1. ZrNi3Zn9 (space group C2/m): r²SCAN resistivity at 300 K of a square wire 8 nm wide in r2SCAN, with any correction for spin-orbit coupling 42.7 μΩ cm, Drude lifetime of the electrons at 300 K in r2SCAN, with any correction for spin-orbit coupling 12.8 fs, phonon-limited resistivity at 77 K by Ziman's formula in r2SCAN, with any correction for spin-orbit coupling 5.01 μΩ cm, plasma energy in r2SCAN, with any correction for spin-orbit coupling 3.67 eV, rise of the phonon-limited resistivity with temperature at 300 K in r2SCAN, with any correction for spin-orbit coupling 0.354 % per K, ratio of the highest to the lowest resistivity by direction in r2SCAN, with any correction for spin-orbit coupling 1.28
2. Nb4AlC2 (space group Cmcm): r²SCAN resistivity at 300 K of a square wire 8 nm wide in r2SCAN, with any correction for spin-orbit coupling 36.6 μΩ cm, Drude lifetime of the electrons at 300 K in r2SCAN, with any correction for spin-orbit coupling 10.8 fs, phonon-limited resistivity at 77 K by Ziman's formula in r2SCAN, with any correction for spin-orbit coupling 4.36 μΩ cm, plasma energy in r2SCAN, with any correction for spin-orbit coupling 3.38 eV, rise of the phonon-limited resistivity with temperature at 300 K 0.412 % per K, ratio of the highest to the lowest resistivity by direction in r2SCAN, with any correction for spin-orbit coupling 2.75
3. Zr4C3N (space group R-3m): r²SCAN resistivity at 300 K of a square wire 8 nm wide in r2SCAN, with any correction for spin-orbit coupling 33.7 μΩ cm, Drude lifetime of the electrons at 300 K in r2SCAN, with any correction for spin-orbit coupling 18.2 fs, phonon-limited resistivity at 77 K by Ziman's formula in r2SCAN, with any correction for spin-orbit coupling 0.81 μΩ cm, plasma energy in r2SCAN, with any correction for spin-orbit coupling 4.37 eV, rise of the phonon-limited resistivity with temperature at 300 K in r2SCAN, with any correction for spin-orbit coupling 0.500 % per K, ratio of the highest to the lowest resistivity by direction in r2SCAN, with any correction for spin-orbit coupling 1.97
4. CaZn11 (space group I41/amd, no. 141): r²SCAN resistivity at 300 K of a square wire 8 nm wide in r2SCAN, with any correction for spin-orbit coupling 37.4 μΩ cm, Drude lifetime of the electrons at 300 K in r2SCAN, with any correction for spin-orbit coupling 16.8 fs, phonon-limited resistivity at 77 K by Ziman's formula in r2SCAN, with any correction for spin-orbit coupling 2.69 μΩ cm, plasma energy in r2SCAN, with any correction for spin-orbit coupling 4.33 eV, rise of the phonon-limited resistivity with temperature at 300 K in r2SCAN, with any correction for spin-orbit coupling 0.355 % per K, ratio of the highest to the lowest resistivity by direction in r2SCAN, with any correction for spin-orbit coupling 1.27
5. cubic Ti2C: r²SCAN resistivity at 300 K of a square wire 8 nm wide in r2SCAN, with any correction for spin-orbit coupling 47.9 μΩ cm, Drude lifetime of the electrons at 300 K in r2SCAN, with any correction for spin-orbit coupling 24.0 fs, phonon-limited resistivity at 77 K by Ziman's formula 1.91 μΩ cm, plasma energy in r2SCAN, with any correction for spin-orbit coupling 2.73 eV, rise of the phonon-limited resistivity with temperature at 300 K in r2SCAN, with any correction for spin-orbit coupling 0.445 % per K, ratio of the highest to the lowest resistivity by direction in r2SCAN, with any correction for spin-orbit coupling 1.00
6. Sc4SeS4 (space group C2/m): r²SCAN resistivity at 300 K of a square wire 8 nm wide in r2SCAN, with any correction for spin-orbit coupling 55.5 μΩ cm, Drude lifetime of the electrons at 300 K in r2SCAN, with any correction for spin-orbit coupling 9.1 fs, phonon-limited resistivity at 77 K by Ziman's formula in r2SCAN, with any correction for spin-orbit coupling 5.63 μΩ cm, plasma energy in r2SCAN, with any correction for spin-orbit coupling 3.43 eV, rise of the phonon-limited resistivity with temperature at 300 K 0.379 % per K, ratio of the highest to the lowest resistivity by direction in r2SCAN, with any correction for spin-orbit coupling 1.45
7. delta′-Ti2N (space group I41/amd, no. 141): r²SCAN resistivity at 300 K of a square wire 8 nm wide in r2SCAN, with any correction for spin-orbit coupling 50.7 μΩ cm, Drude lifetime of the electrons at 300 K in r2SCAN, with any correction for spin-orbit coupling 13.4 fs, phonon-limited resistivity at 77 K by Ziman's formula 3.95 μΩ cm, plasma energy in r2SCAN, with any correction for spin-orbit coupling 3.09 eV, rise of the phonon-limited resistivity with temperature at 300 K in r2SCAN, with any correction for spin-orbit coupling 0.419 % per K, ratio of the highest to the lowest resistivity by direction in r2SCAN, with any correction for spin-orbit coupling 1.32
8. CdGe2As2 (space group R-3m, no. 166): r²SCAN resistivity at 300 K of a square wire 8 nm wide in r2SCAN, with any correction for spin-orbit coupling 35.3 μΩ cm, Drude lifetime of the electrons at 300 K in r2SCAN, with any correction for spin-orbit coupling 7.6 fs, phonon-limited resistivity at 77 K by Ziman's formula in r2SCAN, with any correction for spin-orbit coupling 4.22 μΩ cm, plasma energy in r2SCAN, with any correction for spin-orbit coupling 5.34 eV, rise of the phonon-limited resistivity with temperature at 300 K in r2SCAN, with any correction for spin-orbit coupling 0.351 % per K, ratio of the highest to the lowest resistivity by direction in r2SCAN, with any correction for spin-orbit coupling 1.54
9. Sc5ZrN4 (space group C2/m, no. 12): r²SCAN resistivity at 300 K of a square wire 8 nm wide in r2SCAN, with any correction for spin-orbit coupling 30.5 μΩ cm, Drude lifetime of the electrons at 300 K in r2SCAN, with any correction for spin-orbit coupling 19.4 fs, phonon-limited resistivity at 77 K by Ziman's formula in r2SCAN, with any correction for spin-orbit coupling 1.76 μΩ cm, plasma energy in r2SCAN, with any correction for spin-orbit coupling 2.68 eV, rise of the phonon-limited resistivity with temperature at 300 K 0.470 % per K, ratio of the highest to the lowest resistivity by direction in r2SCAN, with any correction for spin-orbit coupling 3.98
10. TmRh6Si4 (space group P-6m2, no. 187): r²SCAN resistivity at 300 K of a square wire 8 nm wide in r2SCAN, with any correction for spin-orbit coupling 45.7 μΩ cm, Drude lifetime of the electrons at 300 K in r2SCAN, with any correction for spin-orbit coupling 17.0 fs, phonon-limited resistivity at 77 K by Ziman's formula in r2SCAN, with any correction for spin-orbit coupling 3.27 μΩ cm, plasma energy in r2SCAN, with any correction for spin-orbit coupling 3.45 eV, rise of the phonon-limited resistivity with temperature at 300 K in r2SCAN, with any correction for spin-orbit coupling 0.379 % per K, ratio of the highest to the lowest resistivity by direction in r2SCAN, with any correction for spin-orbit coupling 1.14
11. Y2Ni3Si5 (space group Ibam, no. 72): r²SCAN resistivity at 300 K of a square wire 8 nm wide in r2SCAN, with any correction for spin-orbit coupling 37.0 μΩ cm, Drude lifetime of the electrons at 300 K in r2SCAN, with any correction for spin-orbit coupling 18.6 fs, phonon-limited resistivity at 77 K by Ziman's formula in r2SCAN, with any correction for spin-orbit coupling 2.50 μΩ cm, plasma energy in r2SCAN, with any correction for spin-orbit coupling 3.37 eV, rise of the phonon-limited resistivity with temperature at 300 K in r2SCAN, with any correction for spin-orbit coupling 0.398 % per K, ratio of the highest to the lowest resistivity by direction 1.85
12. Ti4N5 (space group I4/m): r²SCAN resistivity at 300 K of a square wire 8 nm wide in r2SCAN, with any correction for spin-orbit coupling 79.4 μΩ cm, Drude lifetime of the electrons at 300 K in r2SCAN, with any correction for spin-orbit coupling 4.9 fs, phonon-limited resistivity at 77 K by Ziman's formula in r2SCAN, with any correction for spin-orbit coupling 10.97 μΩ cm, plasma energy in r2SCAN 3.56 eV, rise of the phonon-limited resistivity with temperature at 300 K in r2SCAN, with any correction for spin-orbit coupling 0.404 % per K, ratio of the highest to the lowest resistivity by direction in r2SCAN, with any correction for spin-orbit coupling 1.40
13. BaCu2Ge (space group R-3m, no. 166), spin-orbit: if heavy: r²SCAN resistivity at 300 K of a square wire 8 nm wide in r2SCAN, with any correction for spin-orbit coupling 39.8 μΩ cm
14. LaPd5 (space group Cmmm): r²SCAN resistivity at 300 K of a square wire 8 nm wide in r2SCAN, with any correction for spin-orbit coupling 35.6 μΩ cm, Drude lifetime of the electrons at 300 K in r2SCAN, with any correction for spin-orbit coupling 30.2 fs, phonon-limited resistivity at 77 K by Ziman's formula in r2SCAN, with any correction for spin-orbit coupling 2.23 μΩ cm, plasma energy in r2SCAN, with any correction for spin-orbit coupling 3.79 eV, rise of the phonon-limited resistivity with temperature at 300 K in r2SCAN, with any correction for spin-orbit coupling 0.347 % per K, ratio of the highest to the lowest resistivity by direction 1.11
15. Pd2Ga (space group Pnma, no. 62): r²SCAN resistivity at 300 K of a square wire 8 nm wide in r2SCAN, with any correction for spin-orbit coupling 22.0 μΩ cm, Drude lifetime of the electrons at 300 K in r2SCAN, with any correction for spin-orbit coupling 12.1 fs, phonon-limited resistivity at 77 K by Ziman's formula in r2SCAN, with any correction for spin-orbit coupling 3.29 μΩ cm, plasma energy in r2SCAN, with any correction for spin-orbit coupling 4.86 eV, rise of the phonon-limited resistivity with temperature at 300 K in r2SCAN, with any correction for spin-orbit coupling 0.350 % per K, ratio of the highest to the lowest resistivity by direction 2.61
16. Y2MgGa2 (space group P4/mbm, no. 127): r²SCAN resistivity at 300 K of a square wire 8 nm wide in r2SCAN, with any correction for spin-orbit coupling 44.2 μΩ cm, Drude lifetime of the electrons at 300 K in r2SCAN, with any correction for spin-orbit coupling 10.1 fs, phonon-limited resistivity at 77 K by Ziman's formula in r2SCAN, with any correction for spin-orbit coupling 7.82 μΩ cm, plasma energy in r2SCAN 3.23 eV, rise of the phonon-limited resistivity with temperature at 300 K in r2SCAN, with any correction for spin-orbit coupling 0.356 % per K, ratio of the highest to the lowest resistivity by direction in r2SCAN, with any correction for spin-orbit coupling 1.64
17. CaPd2Ga (space group P63/mmc): r²SCAN resistivity at 300 K of a square wire 8 nm wide in r2SCAN, with any correction for spin-orbit coupling 16.3 μΩ cm, Drude lifetime of the electrons at 300 K in r2SCAN, with any correction for spin-orbit coupling 11.5 fs, phonon-limited resistivity at 77 K by Ziman's formula in r2SCAN, with any correction for spin-orbit coupling 2.36 μΩ cm, plasma energy in r2SCAN, with any correction for spin-orbit coupling 6.10 eV, rise of the phonon-limited resistivity with temperature at 300 K in r2SCAN, with any correction for spin-orbit coupling 0.346 % per K, ratio of the highest to the lowest resistivity by direction 2.46
18. Zr4NbC5 (space group I4/mmm): r²SCAN resistivity at 300 K of a square wire 8 nm wide in r2SCAN, with any correction for spin-orbit coupling 30.2 μΩ cm, Drude lifetime of the electrons at 300 K in r2SCAN, with any correction for spin-orbit coupling 9.7 fs, phonon-limited resistivity at 77 K by Ziman's formula in r2SCAN, with any correction for spin-orbit coupling 2.82 μΩ cm, plasma energy in r2SCAN, with any correction for spin-orbit coupling 4.35 eV, rise of the phonon-limited resistivity with temperature at 300 K 0.440 % per K, ratio of the highest to the lowest resistivity by direction in r2SCAN, with any correction for spin-orbit coupling 1.34
19. In4As3Se (space group I-42m, no. 121): r²SCAN resistivity at 300 K of a square wire 8 nm wide in r2SCAN, with any correction for spin-orbit coupling 65.9 μΩ cm, Drude lifetime of the electrons at 300 K in r2SCAN, with any correction for spin-orbit coupling 11.3 fs, phonon-limited resistivity at 77 K by Ziman's formula in r2SCAN, with any correction for spin-orbit coupling 7.07 μΩ cm, plasma energy in r2SCAN, with any correction for spin-orbit coupling 3.51 eV, rise of the phonon-limited resistivity with temperature at 300 K in r2SCAN, with any correction for spin-orbit coupling 0.348 % per K, ratio of the highest to the lowest resistivity by direction in r2SCAN, with any correction for spin-orbit coupling 1.13
20. Sc6As5Se (space group C2/m, no. 12): r²SCAN resistivity at 300 K of a square wire 8 nm wide in r2SCAN, with any correction for spin-orbit coupling 55.0 μΩ cm, Drude lifetime of the electrons at 300 K in r2SCAN, with any correction for spin-orbit coupling 26.6 fs, phonon-limited resistivity at 77 K by Ziman's formula in r2SCAN, with any correction for spin-orbit coupling 1.58 μΩ cm, plasma energy in r2SCAN, with any correction for spin-orbit coupling 3.37 eV, rise of the phonon-limited resistivity with temperature at 300 K in r2SCAN, with any correction for spin-orbit coupling 0.390 % per K, ratio of the highest to the lowest resistivity by direction in r2SCAN, with any correction for spin-orbit coupling 1.03
21. YZr4N5 (space group I4/m, no. 87): r²SCAN resistivity at 300 K of a square wire 8 nm wide in r2SCAN, with any correction for spin-orbit coupling 24.7 μΩ cm, Drude lifetime of the electrons at 300 K 5.29 fs, phonon-limited resistivity at 77 K by Ziman's formula in r2SCAN, with any correction for spin-orbit coupling 1.65 μΩ cm, plasma energy in r2SCAN 7.08 eV, rise of the phonon-limited resistivity with temperature at 300 K in r2SCAN, with any correction for spin-orbit coupling 0.430 % per K, ratio of the highest to the lowest resistivity by direction in r2SCAN, with any correction for spin-orbit coupling 1.08
22. Ca2Pd2Ge (space group C2/c, no. 15): r²SCAN resistivity at 300 K of a square wire 8 nm wide in r2SCAN, with any correction for spin-orbit coupling 45.4 μΩ cm, Drude lifetime of the electrons at 300 K in r2SCAN, with any correction for spin-orbit coupling 8.6 fs, phonon-limited resistivity at 77 K by Ziman's formula in r2SCAN, with any correction for spin-orbit coupling 10.27 μΩ cm, plasma energy in r2SCAN, with any correction for spin-orbit coupling 3.24 eV, rise of the phonon-limited resistivity with temperature at 300 K in r2SCAN, with any correction for spin-orbit coupling 0.350 % per K, ratio of the highest to the lowest resistivity by direction in r2SCAN, with any correction for spin-orbit coupling 4.80
23. Sc3Se2S2 (space group C2/m, no. 12): r²SCAN resistivity at 300 K of a square wire 8 nm wide in r2SCAN, with any correction for spin-orbit coupling 45.1 μΩ cm, Drude lifetime of the electrons at 300 K in r2SCAN, with any correction for spin-orbit coupling 15.2 fs, phonon-limited resistivity at 77 K by Ziman's formula in r2SCAN, with any correction for spin-orbit coupling 3.78 μΩ cm, plasma energy in r2SCAN, with any correction for spin-orbit coupling 3.13 eV, rise of the phonon-limited resistivity with temperature at 300 K in r2SCAN, with any correction for spin-orbit coupling 0.383 % per K, ratio of the highest to the lowest resistivity by direction 1.80
24. KYCu2P2 (space group P-3m1, no. 164): r²SCAN resistivity at 300 K of a square wire 8 nm wide in r2SCAN, with any correction for spin-orbit coupling 77.3 μΩ cm, Drude lifetime of the electrons at 300 K in r2SCAN, with any correction for spin-orbit coupling 20.3 fs, phonon-limited resistivity at 77 K by Ziman's formula in r2SCAN, with any correction for spin-orbit coupling 8.41 μΩ cm, plasma energy in r2SCAN, with any correction for spin-orbit coupling 1.92 eV, rise of the phonon-limited resistivity with temperature at 300 K in r2SCAN, with any correction for spin-orbit coupling 0.378 % per K, ratio of the highest to the lowest resistivity by direction in r2SCAN, with any correction for spin-orbit coupling 130.32
25. Ti4NbN4 (space group I4/m, no. 87): r²SCAN resistivity at 300 K of a square wire 8 nm wide in r2SCAN, with any correction for spin-orbit coupling 44.9 μΩ cm, Drude lifetime of the electrons at 300 K in r2SCAN, with any correction for spin-orbit coupling 9.1 fs, phonon-limited resistivity at 77 K by Ziman's formula in r2SCAN, with any correction for spin-orbit coupling 2.81 μΩ cm, plasma energy in r2SCAN, with any correction for spin-orbit coupling 3.73 eV, rise of the phonon-limited resistivity with temperature at 300 K in r2SCAN, with any correction for spin-orbit coupling 0.451 % per K, ratio of the highest to the lowest resistivity by direction in r2SCAN, with any correction for spin-orbit coupling 2.02
26. Zr4N (space group P2/m, no. 10), spin-orbit: if heavy: r²SCAN resistivity at 300 K of a square wire 8 nm wide in r2SCAN, with any correction for spin-orbit coupling 70.4 μΩ cm
27. Zr4C3 (space group C2/m, no. 12): r²SCAN resistivity at 300 K of a square wire 8 nm wide in r2SCAN, with any correction for spin-orbit coupling 38.5 μΩ cm, Drude lifetime of the electrons at 300 K in r2SCAN, with any correction for spin-orbit coupling 15.2 fs, phonon-limited resistivity at 77 K by Ziman's formula in r2SCAN, with any correction for spin-orbit coupling 2.17 μΩ cm, plasma energy in r2SCAN, with any correction for spin-orbit coupling 3.27 eV, rise of the phonon-limited resistivity with temperature at 300 K 0.458 % per K, ratio of the highest to the lowest resistivity by direction in r2SCAN, with any correction for spin-orbit coupling 1.68